DFT results

Formula & Space group & Case & Theory & Average volume per atom [Å³ per atom] \\
\hline
GaCl2I & P-1, No. 2 & at 2 GPa & r²SCAN+D3(BJ) & 28 \\
Ba2CaB2Se4S2 & P-1, No. 2 & - & hybrid DFT (HSE06) & 27 \\